4H-SiC [P63mc], Ga on Si's site next to interstitial O, 4H polytype, charge 0, spin 1/2, on the quasi-cubic site of Si, about Cs symmetry, nucleus: Ga with 3 C at 1.94 to 1.96 Å and 1 O at 2.01 Å, part of the defect, 2.45 Å from the atom with the most spin / DD-PBE0 on HSE06 geometries (remark: rough, as it's sensitive to the k-mesh; the isotropic part lacks core polarization) / ⁶⁹Ga isotropic hyperfine coupling -26.7 MHz / Ga-69 dipolar hyperfine constant A$_{dip}$ (A∥ = A$_{iso}$ + 2A_dip) 4.41 MHz
graphene (free-standing) with a divacancy whose 4 rim atoms are N instead of C, plus one Se atom, permeation TS / HSE06-D3(BJ) on r2SCAN+rVV10 geometries (remark: the top is no saddle, but the path's highest minimum; the spin state depends on the k-mesh) / net spin magnetic moment μ$_s$ 0.00 Bohr magnetons